First-principles data

| crystal | space group | theory | remark | result |
|---|---|---|---|---|
| HfMo₄Ta | P-3m1 | GAM | - | volume per atom 16.9 Å³/atom |
| AgNiPtZn | I-4m2 | AM05 | - | volume per atom 13.8 Å³/atom |
| BaBeGeO₄ | Cm | r2SCAN meta-GGA | without LO-TO splitting | ω_max(Γ) 886 1/cm |
| CsSnBr3 | I4/mcm | rSCAN | - | computed E_gap 0.90 eV |